Calculated properties

DFT-r2SCAN predicts that an O atom (bonded to 1 In, 1 Ga and 1 Zn; 2.53 Å from the defect) at an O vacancy (charge 0; the missing O was bonded to 2 Ga and 1 Zn; nearest metals Zn at 1.4 Å, Ga at 1.7 Å, Ga at 2.8 Å, Ga at 3.6 Å and In at 3.7 Å) in InGaZnO4 in a low-density amorphous state at 5.24 g/cm³ (remark: such values missed their lab check; a learned potential made the glass) has a quadrupole coupling C_Q of ¹⁷O of 6.66 MHz and a field-gradient asymmetry η of 0.44.